- diamond (carbon), Nb_C center, charge -1, spin 1, about Td symmetry, nucleus: Nb with 12 C at 1.90 to 2.59 Å, part of the defect and with the most spin: DFT-HSE06 (remark: not checked against measurements) ⁹³Nb quadrupole coupling constant e²Qq/h 0.00 MHz
- monoclinic HfO2 in P21/c, F on O's site next to Nb on Hf's site, charge +1, spin 1/2, on the O site with 3 Hf at a mean 2.08 Å, about C1 symmetry, nucleus: Nb with 6 O at 1.99 to 2.21 Å and 1 F at 2.22 Å, part of the defect and with the most spin: DFT-HSE06 (remark: not checked against measurements) ⁹³Nb quadrupole coupling constant e²Qq/h 98.2 MHz, asymmetry parameter of the electric-field-gradient (EFG) tensor 0.89
- monoclinic ZrO2 in P21/c, Mg on Zr's site next to Nb on Zr's site, charge -2, spin 1/2, about C1 symmetry, nucleus: Nb with 7 O at 1.99 to 2.28 Å, part of the defect and with the most spin: PBEsol on HSE06 geometries (remark: not checked against measurements) ⁹³Nb quadrupole coupling constant e²Qq/h 104 MHz